scalar-relativistic r2SCAN predicts that an isolated pair of neutral H and Ti atoms (lowest electronic state found) has an energy of the HOMO with the atoms 0.6 Å apart of -2.85 eV, an energy of the HOMO with the atoms 0.7 Å apart of -4.35 eV, an energy of the HOMO with the atoms 0.8 Å apart of -4.30 eV, an energy of the HOMO with the atoms 0.9 Å apart of -2.77 eV, an energy of the HOMO with the atoms 1 Å apart of -2.95 eV and an energy of the HOMO with the atoms 1.1 Å apart of -3.11 eV.